Simulation summary

a free-standing (001) film of 6 cation layers cut from polar orthorhombic (Pca21) Hf0.5Zr0.5O2, polar axis c, Hf and Zr in alternate planes, 1×2 cell, with 3 × (F⁻ added on the positive face and O replaced by F on the negative face) per 53 Å² cell
functional: one-shot HSE06 on r2SCAN+rVV10 orbitals and geometries
remark: this method missed its lab check; it may have no barrier to the lower form; only metastable; the k-mesh can miss a band edge
ionisation energy (from the bulk band edge, polarization's positive face): 8.43 eV
ionisation energy (from the bulk band edge, polarization's negative face): 8.58 eV

a free-standing (110) film of 8 cation layers cut from monoclinic (P21/c) HfO2, at -3% biaxial strain, bare
functional: r2SCAN+rVV10
remark: the same calculation in HSE06 missed its lab check; the k-mesh can miss a band edge
ionisation energy (from the bulk band edge, mean of both faces): 6.45 eV

vacuum-separated ZrO<sub>2</sub> (001) slab containing 6 cation planes and constructed from the non-centrosymmetric orthorhombic structure (space group Pca2_1), polar axis c, with 2 × (OH⁻ added on the positive face and H⁺ added on the negative face) per 27 Å² cell, faces named by its polarization as cut
functional: r2SCAN+rVV10
remark: not checked against measurements; the film left that phase as it relaxed, and what it became depends on the search; sensitive to the arrangement of H; the k-mesh can miss a band edge
ionisation energy (polarization's positive face): 7.16 eV
ionisation energy (polarization's negative face): 7.16 eV
electron affinity (polarization's positive face): 2.90 eV
electron affinity (polarization's negative face): 2.90 eV
computed band gap (counting any surface states): 4.26 eV

freestanding (100)-oriented film of θ-phase Al<sub>2</sub>O<sub>3</sub> (C2/m, 6 cation layers thick), planes indexed in a 11.8 × 2.9 × 5.6 Å lattice, (2×1) surface mesh, loading of 2 HF/33 Å² on each face
functional: one-shot HSE06 on r2SCAN+rVV10 orbitals and geometries
remark: not checked against measurements; sensitive to the arrangement of H; the k-mesh can miss a band edge
ionisation energy (mean of both faces): 7.97 eV
electron affinity (mean of both faces): 1.47 eV
computed band gap (counting any surface states): 6.50 eV

a free-standing (001) film of 6 cation layers cut from polar orthorhombic (Pca21) HfO2, polar axis c, 1×2 cell, with 2 × (OH⁻ added on the positive face and H⁺ added on the negative face), doped with 2 Sm for Hf and 1 O vacancy per 52 Å² cell, dopants in the outermost cation layer at the polarization's positive face
functional: one-shot HSE06 on r2SCAN+rVV10 orbitals and geometries
remark: not checked against measurements; includes a lasting rearrangement of the host; sensitive to the arrangement of H; the k-mesh can miss a band edge; 4f levels left out
ionisation energy (polarization's positive face): 6.99 eV
ionisation energy (polarization's negative face): 6.23 eV
electron affinity (polarization's positive face): 2.10 eV
electron affinity (polarization's negative face): 1.33 eV
computed band gap (counting any surface states): 4.90 eV

a free-standing (112) film of 3 cation layers cut from anatase (I41/amd) TiO2, bare
functional: HSE06 on r2SCAN+rVV10 geometries
remark: not checked against measurements; the k-mesh can miss a band edge
ionisation energy (mean of both faces): 9.02 eV
electron affinity (mean of both faces): 4.76 eV
computed band gap (counting any surface states): 4.26 eV